With anisotropic Eliashberg theory in r2SCAN, we obtain for YNiBe₂ in R3̄m (spin-orbit: if heavy) an anisotropic Eliashberg Tc (r2SCAN, with any spin-orbit correction) of 1.3 K.
Calculations on Sr2Rh5B4 in Fmmm (spin-orbit: if heavy) with anisotropic Eliashberg theory in r2SCAN yield an anisotropic Eliashberg Tc (r2SCAN, with any spin-orbit correction) of 9.1 K.